According to DFT-HSE06, a thin film exposing the (10-10) face of La2Pd6Al (thickness ≈ 10 Å, indices referred to the ordered cell) has a density of states within about 0.2 eV of the Fermi energy of 0.353 states/eV per atom.
At the DFT-r2SCAN level, the (101) facet of V2Pt (space group I4/mmm, No. 139) (thickness t = 12.9 Å) shows a density of states within about 0.2 eV of the Fermi energy of 0.945 states/eV per atom.
According to HSEsol, Ni2Zr3Ge4 (space group C2/m, No. 12) has a density of states within about 0.2 eV of the Fermi energy of 0.350 states/eV per atom.
At the vdW-DF-cx level, Ta2Nb2Mn (space group I4/mmm, No. 139) shows a density of states within about 0.2 eV of the Fermi energy of 0.811 states/eV per atom.